We ran PET-OMAD-S (machine-learned potential) on CaCu2Si2 (Fmmm) and found that its G_Hill is 61.80 GPa, its polycrystalline Young's modulus (Hill) is 152.6 GPa, its highest zone-center phonon frequency of the computed cell is 434.0 cm^-1, its Poisson's ratio (Voigt–Reuss–Hill average) is 0.235, its polycrystalline longitudinal sound velocity is 6.144 km s⁻¹ and its polycrystalline transverse sound velocity is 3.618 km s⁻¹. We ran spline MEAM (force field) on Si (Ia-3) (remark: without LO-TO splitting) and found that its highest Γ-point phonon frequency is 575 cm^-1. As measured, Si (diamond, Fd-3m) has a highest zone-centre phonon of 520.2 cm⁻¹ (single crystal, 298 K, Raman scattering). When Ca2RuGa3 (R-3m) is calculated with WC, the near-Fermi-level density of states (DOS, window half-width ≈ 0.2 eV) is 0.633 states/eV per atom. We ran HSE06 hybrid DFT on TiMoCu6 (P4/mmm) and found that its calculated band gap is 0.00 eV. When ZnAl2SnAs4 (I-42m) is calculated with DFT-LDA, the V/N is 23.3 Å3/atom. When dolomite-type BaB2SnO6 (-1.5% biaxial strain in the (0001) plane) is calculated with r2SCAN meta-GGA (remark: without LO-TO splitting), the highest Γ-point phonon frequency is 1256 cm^-1. We ran PET-MAD-S 1.6 (machine-learned potential) on ordered Mg0.8Zn0.2S0.4Te0.6 (R3m) and found that its C44 is 16.27 GPa, its Poisson's ratio (Voigt–Reuss–Hill average) is 0.315, its polycrystalline longitudinal sound velocity is 4.399 km s⁻¹, its polycrystalline transverse sound velocity is 2.288 km s⁻¹ and its Debye characteristic temperature from elastic data is 251.2 K. We ran HSE06 hybrid DFT on SnSiC (Imm2) (on the lattice of GeSiC) and found that its calculated band gap is 0.00 eV. When MoPd2 (Immm) is calculated with DFT-LDA, the near-Fermi-level density of states (DOS, window half-width ≈ 0.2 eV) is 0.666 states/eV per atom and the average band velocity magnitude at E_F is 4.688 10⁵ m/s. When Zr2AgIn (P4/mmm) is calculated with HSE06 hybrid DFT, the Debye characteristic temperature from elastic data is 263.8 K. When PtAl (Pm-3m) (on the lattice of PtCu) is calculated with HSE06 hybrid DFT, the near-Fermi-level density of states (DOS, window half-width ≈ 0.2 eV) is 0.266 states/eV per atom and the average band velocity magnitude at E_F is 11.35 10⁵ m/s. When FeRhSi2 (P4/mmm) is calculated with MACE-MPA-0 (machine-learned potential), the B_0 is 278 GPa. We ran r2SCAN+D3(BJ) on Ir4Cu (I4/m) and found that its near-Fermi-level density of states (DOS, window half-width ≈ 0.4 eV) is 0.861 states/eV per atom. When HfTaZrSi6 (P2) (on the lattice of HfTaVSi6) is calculated with r2SCAN meta-GGA, the ρ(300 K) is 11.2 micro-ohm cm. When N2H8AtCl (F-43m) (at 1.5 GPa) is calculated with DFT (PBEsol), the lowest Γ-point phonon frequency excluding acoustic modes (imaginary reported as negative) is 82.76 cm^-1, the ⟨ε_∞⟩ is 3.548, the isotropically averaged refractive index n(λ → ∞) is 1.884 and the n_e − n_o is 0.000. We ran HSE06 hybrid DFT on Rb2PtO2 (Immm) and found that its calculated band gap is 3.16 eV. When Zr2Pt2GaP (I-42d) is calculated with DFT (PBEsol), the directionally averaged hole effective mass (harmonic mean) is 0.686 mₑ, the G_Hill is 55.94 GPa, the polycrystalline Young's modulus (Hill) is 150.0 GPa, the C11 is 214.3 GPa and the C12 is 127.5 GPa. When Pt4Ag3 (I4/mmm) is calculated with EAM (force field), the V/N is 15.6 Å3/atom. We ran DFT (PBEsol) on AlAsO4 (P21) (remark: doubtful) and found that its directionally averaged hole effective mass (harmonic mean) is 3.299 mₑ. When CoNi3Cu8 (P-3m1) is calculated with OFR2, the near-Fermi-level density of states (DOS, window half-width ≈ 0.4 eV) is 0.658 states/eV per atom, the electron spin polarization in an energy window around E_F is -34.81 % and the largest local magnetic moment (spin contribution) is 1.721 μ_B. When GdPd2In (Fm-3m) (+1% biaxial strain in the (001) plane) is calculated with PET-OMat-S (machine-learned potential) (remark: without LO-TO splitting), the highest Γ-point phonon frequency is 131 cm^-1. We ran HSE06 hybrid DFT on BeGaAlSe4 (I-4) and found that its electron band mass is 0.21 mₑ. When Sr2NH (P-3m1) (on the lattice of Ba2NH) is calculated with HISS+SOC, the calculated band gap is 2.88 eV. We ran r2SCAN meta-GGA on Ca2InGaN2 (P4mm) (at 3 GPa) and found that its calculated band gap is 0.00 eV.